Computed values

| Crystal | Space group | System | Method | Remark | Isotropic hyperfine coupling constant of ¹⁷⁷Hf [MHz] | Axial hyperfine constant b of hafnium-177 with A∥ = a + 2b [MHz] |
|---|---|---|---|---|---|---|
| monoclinic HfO2 | P21/c | W on Hf's site, charge -2, spin 1, about C1 symmetry, nucleus: Hf with 7 O at 2.04 to 2.25 Å, 3.45 Å from the atom with the most spin | r2SCAN on HSE06 geometries | hardly checked against measurements for such a metal; this charge is never the stable one; the isotropic part lacks core polarization | 12.7 | 0.24 |